{"compound": "AlN", "system": "vacancy-Si pair (V_{N}–Si_{Al}), charge +1, spin 1/2, about Cs symmetry, nucleus: Al with 3 N at 1.88 to 1.90 Å, 3.19 Å from the atom with the most spin, mean of 2 alike", "method": "HSE", "remark": "the isotropic part lacks core polarization", "principal ²⁷Al hyperfine value (smallest in size) [MHz]": 77.4, "principal ²⁷Al hyperfine value (middle in size) [MHz]": 79.8, "principal ²⁷Al hyperfine value (largest in size) [MHz]": 102}
{"compound": "sapphire (Al₂O₃)", "system": "Ni interstitial (Niᵢ), charge +2, spin 1, about S6 symmetry, nucleus: Al with 6 O at 1.81 to 2.08 Å, 2.83 Å from the atom with the most spin, mean of 6 alike", "method": "HSE", "remark": "the isotropic part lacks core polarization", "principal ²⁷Al hyperfine value (smallest in size) [MHz]": 0.57, "principal ²⁷Al hyperfine value (middle in size) [MHz]": -1.69, "principal ²⁷Al hyperfine value (largest in size) [MHz]": -1.80}